crystal, symmetry, theory, result
Ti3TaRh4, Pmma, DFT (r2SCAN), bare Drude plasma energy 4.07 eV; minimum Drude plasma frequency over polarization directions 3.60 eV; lowest plasmon energy 10.09 eV; plasmonic quality factor −ε_1/ε_2 at 633 nm 0.05; solar absorptance of an opaque sample 40 %; T_lum (film thickness 10 nm) 23 %
Na3Tl2TaSe6, C2/m, r2SCAN+rVV10, bare Drude plasma energy 1.96 eV; minimum Drude plasma frequency over polarization directions 0.30 eV; lowest plasmon energy 14.20 eV; solar absorptance of an opaque sample 62 %; T_lum (film thickness 10 nm) 61 %; spectral width of the indefinite-permittivity range 0.55 eV
tetragonal La4ScGa5, P4/mmm, DFT (r2SCAN), bare Drude plasma energy 3.23 eV; minimum Drude plasma frequency over polarization directions 2.34 eV; lowest plasmon energy 12.72 eV; plasmonic quality factor −ε_1/ε_2 at 633 nm 0.13; solar absorptance of an opaque sample 39 %; T_lum (film thickness 10 nm) 18 %
orthorhombic MgZrZnGa, Pmmm, DFT (r2SCAN), bare Drude plasma energy 4.72 eV; minimum Drude plasma frequency over polarization directions 4.16 eV; lowest plasmon energy 14.79 eV; solar absorptance of an opaque sample 47 %; T_lum (film thickness 10 nm) 26 %; spectral width of the indefinite-permittivity range 0.00 eV
orthorhombic ordered ScTe0.75Se0.25, Cmmm, DFT (r2SCAN), bare Drude plasma energy 2.88 eV; minimum Drude plasma frequency over polarization directions 2.25 eV; lowest plasmon energy 17.36 eV; plasmonic quality factor −ε_1/ε_2 at 633 nm 0.13; solar absorptance of an opaque sample 55 %; T_lum (film thickness 10 nm) 63 %
NbVMoRu, F-43m, DFT (r2SCAN), bare Drude plasma energy 3.45 eV; lowest plasmon energy 10.89 eV; plasmonic quality factor −ε_1/ε_2 at 633 nm 0.06; solar absorptance of an opaque sample 33 %; T_lum (film thickness 10 nm) 12 %; absorptive part ε_2 of the interband dielectric function averaged from 800 to 2500 nm 75
tetragonal MgIr2Si2, I4/mmm, DFT (r2SCAN), bare Drude plasma energy 4.75 eV; minimum Drude plasma frequency over polarization directions 4.43 eV; lowest plasmon energy 18.70 eV; solar absorptance of an opaque sample 48 %; T_lum (film thickness 10 nm) 24 %; spectral width of the indefinite-permittivity range 0.00 eV
triclinic Cu4Au3Al2, P-1, DFT (r2SCAN), bare Drude plasma energy 7.01 eV; minimum Drude plasma frequency over polarization directions 6.35 eV; plasmonic quality factor −ε_1/ε_2 at 633 nm 1.2; solar absorptance of an opaque sample 26 %; T_lum (film thickness 10 nm) 36 %; spectral width of the indefinite-permittivity range 0.00 eV
tetragonal MgAgAu14, P4/mmm, DFT (r2SCAN), bare Drude plasma energy 7.45 eV; minimum Drude plasma frequency over polarization directions 7.38 eV; plasmonic quality factor −ε_1/ε_2 at 633 nm 4.7; solar absorptance of an opaque sample 20 %; T_lum (film thickness 10 nm) 61 %; spectral width of the indefinite-permittivity range 0.00 eV
orthorhombic Sc2Ni3Ge4, Cmce, DFT (r2SCAN), bare Drude plasma energy 3.34 eV; minimum Drude plasma frequency over polarization directions 3.11 eV; lowest plasmon energy 17.55 eV; plasmonic quality factor −ε_1/ε_2 at 633 nm 0.07; solar absorptance of an opaque sample 43 %; T_lum (film thickness 10 nm) 27 %
MgHfCuAu, F-43m, DFT (r2SCAN), bare Drude plasma energy 4.87 eV; lowest plasmon energy 13.06 eV; plasmonic quality factor −ε_1/ε_2 at 633 nm 0.40; solar absorptance of an opaque sample 42 %; T_lum (film thickness 10 nm) 43 %; absorptive part ε_2 of the interband dielectric function averaged from 800 to 2500 nm 36
CaAg2In3, Immm, DFT (r2SCAN), bare Drude plasma energy 4.98 eV; minimum Drude plasma frequency over polarization directions 4.17 eV; lowest plasmon energy 11.04 eV; plasmonic quality factor −ε_1/ε_2 at 633 nm 1.0; solar absorptance of an opaque sample 26 %; T_lum (film thickness 10 nm) 23 %
orthorhombic Y2NiAuGa4, Amm2, DFT (r2SCAN), bare Drude plasma energy 3.51 eV; minimum Drude plasma frequency over polarization directions 2.80 eV; lowest plasmon energy 14.07 eV; solar absorptance of an opaque sample 45 %; T_lum (film thickness 10 nm) 21 %; spectral width of the indefinite-permittivity range 0.00 eV
cubic Ga7Sn, Fm-3m, DFT (r2SCAN), bare Drude plasma energy 11.19 eV; lowest plasmon energy 13.53 eV; plasmonic quality factor −ε_1/ε_2 at 633 nm 2.5; solar absorptance of an opaque sample 8 %; T_lum (film thickness 10 nm) 9 %; absorptive part ε_2 of the interband dielectric function averaged from 800 to 2500 nm 40
MoCoZn2, P4mm, DFT (r2SCAN), bare Drude plasma energy 4.56 eV; minimum Drude plasma frequency over polarization directions 3.34 eV; lowest plasmon energy 15.42 eV; solar absorptance of an opaque sample 42 %; T_lum (film thickness 10 nm) 15 %; spectral width of the indefinite-permittivity range 0.00 eV
Sc4Pd3Ga16, P4/mmm, DFT (r2SCAN), bare Drude plasma energy 3.55 eV; minimum Drude plasma frequency over polarization directions 2.63 eV; lowest plasmon energy 14.56 eV; plasmonic quality factor −ε_1/ε_2 at 633 nm 0.02; solar absorptance of an opaque sample 38 %; T_lum (film thickness 10 nm) 15 %
orthorhombic Ce2MnN3, Immm, DFT (r2SCAN), bare Drude plasma energy 0.93 eV; lowest plasmon energy 13.13 eV; solar absorptance of an opaque sample 62 %; T_lum (film thickness 10 nm) 35 %; absorptive part ε_2 of the interband dielectric function averaged from 800 to 2500 nm 11
orthorhombic Ti2TaMo, Immm, DFT (r2SCAN), bare Drude plasma energy 4.91 eV; minimum Drude plasma frequency over polarization directions 3.97 eV; lowest plasmon energy 14.41 eV; plasmonic quality factor −ε_1/ε_2 at 633 nm 0.19; solar absorptance of an opaque sample 38 %; T_lum (film thickness 10 nm) 23 %
orthorhombic Mo4P3, Pnma, DFT (r2SCAN), bare Drude plasma energy 2.61 eV; minimum Drude plasma frequency over polarization directions 1.22 eV; lowest plasmon energy 22.97 eV; solar absorptance of an opaque sample 42 %; T_lum (film thickness 10 nm) 19 %; spectral width of the indefinite-permittivity range 0.00 eV
monoclinic Y3RuGa3, C2/m, DFT (r2SCAN), bare Drude plasma energy 2.27 eV; minimum Drude plasma frequency over polarization directions 1.50 eV; lowest plasmon energy 14.07 eV; solar absorptance of an opaque sample 47 %; T_lum (film thickness 10 nm) 31 %; spectral width of the indefinite-permittivity range 0.00 eV
trigonal BiGaAsO6, P-31c, DFT (r2SCAN), bare Drude plasma energy 2.82 eV; minimum Drude plasma frequency over polarization directions 2.52 eV; lowest plasmon energy 18.49 eV; onset of interband transitions 1.06 eV; solar absorptance of an opaque sample 74 %; T_lum (film thickness 10 nm) 70 %
La8As4Se3S, R-3m, r2SCAN+rVV10, bare Drude plasma energy 4.04 eV; lowest plasmon energy 1.47 eV; transparency bandwidth above the plasmon resonance 0.50 eV; solar absorptance of an opaque sample 58 %; T_lum (film thickness 10 nm) 66 %; spectral width of the indefinite-permittivity range 0.00 eV
orthorhombic ZrTi2O, Cmmm, DFT (r2SCAN), bare Drude plasma energy 3.64 eV; minimum Drude plasma frequency over polarization directions 3.29 eV; lowest plasmon energy 8.37 eV; plasmonic quality factor −ε_1/ε_2 at 633 nm 0.01; solar absorptance of an opaque sample 43 %; T_lum (film thickness 10 nm) 19 %
tetragonal Tb5Tl3, I4/mcm, DFT (r2SCAN), bare Drude plasma energy 1.41 eV; lowest plasmon energy 11.70 eV; plasmonic quality factor −ε_1/ε_2 at 633 nm 0.23; solar absorptance of an opaque sample 48 %; T_lum (film thickness 10 nm) 44 %; spectral width of the indefinite-permittivity range 0.00 eV